Computed values

IrBiBa2O6 [R-3]
functional: PBEsol+DMFT at 600 K, paramagnetic
DMFT local moment μ_loc (instantaneous): 1.941 Bohr magnetons
long-time local moment from DMFT: 1.50 Bohr magnetons
gap in the paramagnetic DMFT spectral function: 0.0 eV